We ran HSE06 on tetragonal Ge5C3 [I-42m, #121] (cell parameters taken from Si5C3) and found that its computed energy gap is 0.93 eV.
We ran PBEsol on tetragonal Ni2CoSc3 [P4/mmm, #123] and found that its mean atomic volume is 15.0 Å³/atom.
When hexagonal InZr4C2S [P-6m2, #187] is calculated with PBEsol, the B_0 is 148 GPa.
When AgAuCu2Sn8 [I4/mmm] is calculated with SevenNet-l3i5 (machine-learned potential), the shear modulus (VRH average) is 5.26 GPa, the Hill-averaged Young's modulus is 15.32 GPa, the second-order elastic constant C11 is 82.10 GPa, the second-order elastic constant C12 is 54.49 GPa, the second-order elastic constant C13 is 48.85 GPa and the second-order elastic constant C33 is 69.74 GPa.
We ran LDA on orthorhombic CdMgO2 [Pmmn, #59] and found that its mean atomic volume is 10.8 Å³/atom.
When Ti3Ni [Pm-3n] is calculated with r²SCAN, the mean atomic volume is 14.9 Å³/atom.
We ran PBEsol+DMFT on monoclinic ReMoTiS6 [Cm, #8] (at 1.5 GPa) and found that its largest paramagnetic-state d-shell local moment at long times is 0.109 Bohr magnetons, its max. instantaneous d moment is 1.740 Bohr magnetons and its mass enhancement m*/m is 1.112.
When trigonal InZnMoF6 [P312, #149] is calculated with HSE06, the a is 5.529 angstrom, the lattice constant c is 6.009 angstrom, the density ρ is 4.073 g/cm^3 and the average distance from each atom to its closest neighbor is 2.141 angstrom.
We ran PBEsol on monoclinic InRb2CsBr4 [P2/m, #10] (+3.6% uniaxial strain parallel to [010]) and found that its E(ε) − E(0) is 1.833 meV per atom and its uniaxial tensile stress (negative in compression) is 0.417 GPa.
We ran r²SCAN on trigonal AlLiRb2F6 [P-3m1, #164] (biaxially strained by -2% in the (11-20) plane) and found that its mean atomic volume is 14.2 Å³/atom.
When Hf2Al [P-62m] (on the lattice of Ti2Al) is calculated with HSE06 (remark: without LO-TO splitting), the highest optical phonon frequency at Γ is 424 1/cm.
We ran r²SCAN on CaPbCdO2I2 [Cm] and found that its density ρ is 6.115 g/cm^3, its average distance from each atom to its closest neighbor is 2.462 angstrom, its a is 12.42 angstrom, its cell parameter along the b axis is 4.039 angstrom, its lattice constant c is 8.259 angstrom and its lattice parameter β (conventional cell) is 122.2 deg.
When hexagonal AlNaO2 [P63/mmc, #194] is calculated with SCAN, the average electron effective mass is 0.40 m_e.
We ran GAM on rhombohedral ZnHg4Se2Te3 [R3m, #160] and found that its mean atomic volume is 35.2 Å³/atom.
When HfNbC2 [R-3m] (+1% biaxial strain in the (11-20) plane) is calculated with rSCAN (remark: doubtful: the average over energy may be far from the value at the Fermi level itself, and can even change the other way), the N(E) within ~0.2 eV of E_F is 0.318 states/eV per atom.
When rhombohedral AlNb2C [R-3m, #166] (biaxially strained by +3% in the (0001) plane) is calculated with HSE06 (remark: without LO-TO splitting), the highest optical phonon frequency at Γ is 635 1/cm.